Simulation summary

ωB97M-V//ωB97X-D3(BJ) gives the gas-phase dissociation Ru(Me-amd)2(CO) → Ru(Me-amd)2 + CO (Me-amd: N,N'-dimethylacetamidinato) (remark: not checked against measurements; far from the other functionals) a D_0 of 1.46 eV. LAK ΔSCF on r2SCAN geometries gives an O atom (of a hydroxyl; neighbours In at 2.08 Å (which has 5 O), In at 2.12 Å (5 O); H at 1.008 Å; 1.01 Å from the defect) at interstitial H (charge -1; as a hydroxyl; nearest metals In at 2.6 Å, In at 2.6 Å, In at 2.8 Å, In at 2.9 Å and In at 3.0 Å) in amorphous In-Ga-Zn-O (In:Ga:Zn = 10:1:1) (remark: a learned potential made the glass; it may ionize in a larger cell; metals trap two of the electrons, and in HSE06 such forms are almost never as stable as charge +1; includes a lasting rearrangement of the glass; without the cell's charged background, about 0.2 eV higher per unit of positive charge) a ΔBE(O 1s) relative to the O mean in the defect-free film of 1.15 eV. HSE06 on r2SCAN+rVV10 geometries predicts that layered h-GaN (constrained to planar sheets) (ε_xx = ε_yy = +2% referred to the wurtzite phase's (0001) plane) (remark: not checked against measurements) has a ΔE vs. wurtzite film of 491.5 meV per formula unit. DFT (r2SCAN) gives 4H-SiC:As (P63mc, 0.781% of Si sites, [As] = 3.8×10²⁰ cm⁻³) (dopants: neutral and periodic, site: quasi-cubic, neighbors: 4 C, lattice: undoped r2SCAN, site symmetry: 3m, SOC: off) (remark: not checked against measurements; another form is close in energy, and other methods may prefer it) a root-mean-square matrix element for electron scattering by dopants, multiplied by the cell volume, at wavevector transfer 1.18 Å⁻¹ and 0.00 eV from the band edge of 19 eV Å³. PBE0-D3(BJ)//ωB97X-D3(BJ) predicts that the gas-phase dissociative ionization e⁻ + SiH3(CH2SiMe3) → SiH3⁺ + CH2SiMe3 + 2 e⁻ (remark: not checked against measurements) has a thermodynamic energy threshold E_thr at 0 K of 11.85 eV. hybrid DFT (HSE06) predicts that near-interface V_O, SiO2 on Si-strained Si0.75Ge0.25(001) (5.7 Å into the amorphous SiO2 from interface 1, total charge 0, reaction: Si-Si + H2 → Si-H + H-Si) (remark: one path at one site in one model; not checked against measurements) has an initial-state energy on the reaction path, measured from the bare neutral site and isolated H2 of 0.63 eV, an apparent reaction barrier measured from the isolated neutral site and gaseous H2 of 2.33 eV and an E_FS − E(site⁰) − E(H2, gas) of -1.21 eV. ωB97M-V//ωB97X-D3(BJ) gives the gas-phase dissociation InMe2(O2CH)⁻ (rearranged) → InMe(O2CH) + CH3⁻ (remark: not checked against measurements) a ΔE_diss(0 K) of 3.11 eV. DFT (r2SCAN) gives orthorhombic Ca3Al2Ge2 (space group No. 71) (r2SCAN-optimized geometry with lattice parameters a < b < c) a resistivity–mean free path product for transport along a, constant-λ approximation of 23.2 ×10⁻¹⁶ Ω m², a ρ₀λ product along b (constant mean free path approximation) of 31.1 ×10⁻¹⁶ Ω m², a ρ₀λ product along c (constant mean free path approximation) of 295 ×10⁻¹⁶ Ω m² and a resistivity times electron mean free path (same λ for all states, from the directional mean of the conductivity) of 38.1 ×10⁻¹⁶ Ω m². DFT (PBEsol) predicts that interstitial F at the metastable form of the coincidence interface of Al3Sc(111) with N-terminated wurtzite AlN(000-1) (1 solute per 1.16 nm², 4:13 surface unit cell match, twist angle 13.9°, AlN strain 3.2% and 3.2%) (remark: the same calculation in r2SCAN missed its lab check; an idealized interface, with no sites tried inside the AlN; the clean interface may be only metastable; the conductor would break within itself first; the fracture surfaces are metastable) has an effect of solute on work of separation, per solute atom, Rice-Wang (positive = cohesion-enhancing, negative = embrittling), Al3Sc-side fracture surface carrying the solute of -1.58 eV. HSE06 on r2SCAN+rVV10 geometries gives antipolar orthorhombic (Pbca) Hf0.5Zr0.5O2 with Ge on 6.25% of the cation sites (clamped to the polar phase's (111) plane at +2% biaxial strain, in its own lowest orientation, one quasi-random Hf15Zr15Ge2O64 cell) (remark: not checked against measurements) a theoretical band gap (counting any defect levels) of 5.0 eV. LC-ωPBE-D3(BJ)/SMD//B3LYP-D4 predicts that the aqueous cleavage of the Si-Si bond of Si(SiH3)(PH2)(OH)-SiH3 (a cluster model of silicon with phosphorus) by water (associative route in pure H₂O, 3 explicit waters in addition to the reactants) (remark: this method missed its lab check) has a maximum Gibbs energy rise from the reactants or any minimum to a later transition state at 25 °C of 121.5 kJ/mol and a lg(k/s⁻¹) per bond from Eyring theory in pure H2O at 25 °C of -8.5. B3LYP-D4/C-PCM predicts that the second transition state in the aqueous cleavage of the Si-N bond of Si(OH)3-N(SiH3)2 (a cluster model of silicon nitride) by water (helped by H3PO4) (3 further explicit waters, etchant at 1 mol/L, associative path; at this point: H transfer) has a Si(central)–N(leaving) bond length of 2.017 Å and an imaginary frequency magnitude of 636 cm-1. DFT (r2SCAN) predicts that an O atom (bonded to 3 In and 1 Zn; 2.85 Å from the defect) at interstitial H (charge -1; as H on metal; nearest metals In at 1.8 Å, Ga at 2.2 Å, Zn at 2.3 Å, In at 3.1 Å and In at 3.3 Å) in amorphous In-Ga-Zn oxide (In:Ga:Zn = 3:1:2) (remark: not checked against measurements; a learned potential made the glass; usually not the lowest form at this charge; without the cell's charged background, about 0.2 eV higher per unit of positive charge; with the core hole its sign may differ) has an initial-state O 1s core-level binding energy shift relative to the O average in the defect-free film of -0.14 eV and a change in the atom's initial-state O 1s binding energy on introducing the defect of -0.36 eV. r2SCAN with a full core hole gives an O atom (neighbours Ga at 1.84 Å (which has 4 O), In at 2.14 Å (4 O), In at 2.26 Å (5 O)) in amorphous In-Ga-Zn-O (In:Ga:Zn = 1:2:1) (quenched, defect-free, sample ID 2, 1 eV broadening applied, energy calibrant: measured ZnO peak) (remark: not checked against measurements; a learned potential made the glass) an O K-edge absorption cross section at the 1st of 2 peaks of 1.05 Mb and an O K-edge XANES peak height (absolute cross section, 2nd of 2 peaks) of 1.03 Mb. B2GP-PLYP-D3(BJ)//ωB97X-D3(BJ) predicts that gaseous Ru(allyl)2(CO) (name: bis(allyl)(carbonyl)ruthenium) (remark: not checked against measurements) has an IP_vert of 7.89 eV, an AIE of 7.00 eV, a vertical electron affinity of 0.53 eV, an adiabatic electron affinity of 0.93 eV and a VDE of the anion of 1.33 eV. r2SCAN+rVV10 gives a free-standing (-111) slab of monoclinic (P21/c) Hf0.5Zr0.5O2 with 3 cation layers (Hf planes alternating with Zr planes, H2O coverage: 4 per 44 Å² cell on each face) (remark: the same calculation in HSE06 missed its lab check; some molecules are loosely bound and turn easily; sensitive to the arrangement of H; the k-mesh can miss a band edge) an ionization energy from the bulk VBM averaged over both surfaces of 5.56 eV.